Calculated properties

rhombohedral ordered Sn0.1Ge0.3Si0.6 in No. 160, biaxially strained by -1.2% in the (0001) plane
functional: MACE-MPA-0 (machine-learned potential)
remark: without LO-TO splitting
highest phonon wavenumber at q = 0 (without LO–TO splitting): 407 cm^-1

tetragonal SnSe2 in No. 122
functional: vdW-DF2
remark: doubtful: it relaxed to a cell whose proportions differ from the given one's by over 8%; without LO-TO splitting
highest phonon wavenumber at q = 0 (without LO–TO splitting): 206 cm^-1

cubic AuAl in No. 221, keeping the PdAl lattice
functional: HSE06 hybrid DFT
remark: without LO-TO splitting
highest phonon wavenumber at q = 0 (without LO–TO splitting): 237 cm^-1

cubic MgAuCuSn in No. 216
functional: r2SCAN meta-GGA
remark: without LO-TO splitting
highest phonon wavenumber at q = 0 (without LO–TO splitting): 204 cm^-1

tetragonal LaLuCu2O2Se2 in No. 99
functional: SevenNet-0 (machine-learned potential)
remark: without LO-TO splitting
highest phonon wavenumber at q = 0 (without LO–TO splitting): 466 cm^-1

rhombohedral Al7P4Sb3 in No. 160
functional: r2SCAN meta-GGA
remark: without LO-TO splitting
highest phonon wavenumber at q = 0 (without LO–TO splitting): 457 cm^-1

monoclinic AgHg2AlSe2S2 in No. 8
functional: GGA-PBEsol
remark: without LO-TO splitting
highest phonon wavenumber at q = 0 (without LO–TO splitting): 430 cm^-1

monoclinic IrRhPt10 in No. 12, biaxially strained by +4.5% in the (001) plane
functional: GGA-PBEsol
remark: without LO-TO splitting
highest phonon wavenumber at q = 0 (without LO–TO splitting): 192 cm^-1

rhombohedral SiBr3 in No. 148, P = 1 GPa
functional: HSE06+D3
remark: without LO-TO splitting
highest phonon wavenumber at q = 0 (without LO–TO splitting): 565 cm^-1

tetragonal Ca2ZnY in No. 99
functional: PET-OMAD-S (machine-learned potential)
remark: without LO-TO splitting
highest phonon wavenumber at q = 0 (without LO–TO splitting): 160 cm^-1

tetragonal Sc2HfGa in No. 123
functional: HSEsol
remark: without LO-TO splitting
highest phonon wavenumber at q = 0 (without LO–TO splitting): 212 cm^-1

trirutile-type MgBi2O6, biaxially strained by +1% in the (001) plane
functional: PET-OMat-S (machine-learned potential)
remark: without LO-TO splitting
highest phonon wavenumber at q = 0 (without LO–TO splitting): 608 cm^-1

tetragonal K2Na2SeTe in No. 99
functional: GGA-PBEsol
remark: without LO-TO splitting
highest phonon wavenumber at q = 0 (without LO–TO splitting): 201 cm^-1

tetragonal Ag2Pd3Zn in No. 123
functional: GGA-PBEsol
remark: without LO-TO splitting
highest phonon wavenumber at q = 0 (without LO–TO splitting): 227 cm^-1

orthorhombic K4SiGeSb4 in No. 23
functional: DFT-LDA
remark: without LO-TO splitting
highest phonon wavenumber at q = 0 (without LO–TO splitting): 335 cm^-1

tetragonal VFe2Rh in No. 139
functional: r2SCAN meta-GGA
remark: doubtful; without LO-TO splitting
highest phonon wavenumber at q = 0 (without LO–TO splitting): 293 cm^-1